BaO8P2Si (C2/m) (600 K) was studied in r2SCAN meta-GGA, where its median speed (heat carriers along the worst direction) equals 2.4 km/s and its median lifetime (heat carriers along the worst direction) equals 4.4 ps.

CuSScSe2Sr (Cmcm) (300 K) was studied in r2SCAN meta-GGA, where its median speed (heat carriers along the worst direction) equals 1.9 km/s and its median lifetime (heat carriers along the worst direction) equals 14 ps.

Within r2SCAN+rVV10, TaTe4 (tantalum tetratelluride) (P4/ncc) (600 K) is found to have a median speed (heat carriers along the best direction) of 2.1 km/s and a median lifetime (heat carriers along the best direction) of 20 ps.

MgPTe3 (C2/m) (300 K) was studied in r2SCAN+rVV10, where its median speed (heat carriers along the best direction) equals 1.6 km/s and its median lifetime (heat carriers along the best direction) equals 16 ps.